DFT results

When silicon-site chromium (CrSi) in zinc-blende Si0.5Ge0.5 in F-43m (an ordered alloy, charge -1, spin 3/2, about C3v symmetry, nucleus: Ge with 4 Si at 2.40 to 2.41 Å, 6.06 Å from the atom with the most spin, mean of 6 alike) is calculated with HSE06 (remark: may be spin-contaminated; the isotropic part lacks core polarization), the principal ⁷³Ge hyperfine value (smallest in size) is 1.42 MHz, the principal ⁷³Ge hyperfine value (middle in size) is 1.46 MHz and the principal ⁷³Ge hyperfine value (largest in size) is 2.38 MHz. When a vanadium interstitial defect in Ge (germanium) (at the measured lattice, charge +1, spin 2, about Td symmetry, nucleus: Ge with 4 Ge at 2.45 to 2.51 Å and 1 V at 2.85 Å, 2.85 Å from the atom with the most spin, mean of 6 alike) is calculated with HSE06 (remark: a mean over unlike nuclei or directions; the isotropic part lacks core polarization), the principal ⁷³Ge hyperfine value (smallest in size) is 0.80 MHz, the principal ⁷³Ge hyperfine value (middle in size) is 1.32 MHz and the principal ⁷³Ge hyperfine value (largest in size) is -1.56 MHz. We ran HSE06 on Au on Ge's site in rutile GeO2 in P42/mnm (charge 0, spin 1/2, about C2h symmetry, nucleus: Ge with 6 O at 1.82 to 1.93 Å, 2.94 Å from the atom with the most spin, mean of 2 alike) (remark: the isotropic part lacks core polarization) and found that its principal ⁷³Ge hyperfine value (smallest in size) is 6.16 MHz, its principal ⁷³Ge hyperfine value (middle in size) is 6.63 MHz and its principal ⁷³Ge hyperfine value (largest in size) is 6.63 MHz. When Ge on C's site next to N on C's site in C in Fd-3m (charge 0, spin 1/2, about Cs symmetry, nucleus: Ge with 1 N at 1.73 Å and 3 C at 1.77 to 1.79 Å, part of the defect, 2.69 Å from the atom with the most spin) is calculated with HSE06 (remark: the isotropic part lacks core polarization), the principal ⁷³Ge hyperfine value (smallest in size) is 0.50 MHz, the principal ⁷³Ge hyperfine value (middle in size) is 0.88 MHz and the principal ⁷³Ge hyperfine value (largest in size) is 1.45 MHz. When a complex of an aluminum vacancy and aluminum-site germanium (VAl–GeAl) in AlN (aluminum nitride) (charge +1, spin 3/2, about Cs symmetry, nucleus: Ge with 4 N at 1.81 to 1.89 Å, part of the defect, 3.75 Å from the atom with the most spin) is calculated with HSE06 (remark: the isotropic part lacks core polarization), the principal ⁷³Ge hyperfine value (smallest in size) is 1.19 MHz, the principal ⁷³Ge hyperfine value (middle in size) is 1.27 MHz and the principal ⁷³Ge hyperfine value (largest in size) is 1.31 MHz.